Simulation summary

r²SCAN with semicore states run on amorphous InGaZnO4 quenched at 3 K/ps, Ga atom (bonded to 5 O at 1.88 to 2.18 Å), defect-free, quenched sample 1 (remark: such values missed their lab check; a learned potential made the glass; the sign means little, as η is near 1) finished: quadrupole coupling C_Q of ⁷¹Ga = -17.8 MHz